Computed values

According to r2SCAN on HSE06 geometries, the Sb–vacancy pair (E center) (Sb_Ge–V_Ge) in Ge (at the measured lattice, charge 0, spin 1/2, about Cs symmetry, nucleus: Ge with 3 Ge at 2.47 to 2.57 Å, 3.64 Å from the atom with the most spin, mean of 2 alike) (remark: the isotropic part lacks core polarization) has an isotropic hyperfine coupling A_iso of the ⁷³Ge nucleus of -12.8 MHz and a ⁷³Ge axial hyperfine parameter b (defined by A∥ = a + 2b) of -0.41 MHz.
At the r2SCAN on HSE06 geometries level, a defect pair of an Al substitutional on Ge and a Si substitutional on Ge (Al_Ge–Si_Ge) in hexagonal GeO2 (charge 0, spin 1/2, about C1 symmetry, nucleus: Ge with 4 O at 1.72 to 1.82 Å, 1.82 Å from the atom with the most spin) (remark: HSE06, which gave the structure, may spread the hole too far; the isotropic part lacks core polarization) shows an isotropic hyperfine coupling A_iso of the ⁷³Ge nucleus of 13.7 MHz and a ⁷³Ge axial hyperfine parameter b (defined by A∥ = a + 2b) of 0.36 MHz.